Calculated properties

Mo(N(CH3)2)4* dissociation to Mo(CH3NCH2)(N(CH3)2)3* + H* on the Mo(110) slab with a pre-existing O adlayer of 11.4 atoms per nm², supercell area of 1.75 nm²
functional: r2SCAN+rVV10//rev-vdW-DF2
remark: the same calculation in rev-vdW-DF2 missed its lab check on clean surfaces' barriers; includes a transfer of charge that depends on the cell, and is probably overstated; an adsorbed state may be short-lived; it may split as it lands; the layer has a lower arrangement that the search missed
Ea from the adsorbed reactant: 0.66 eV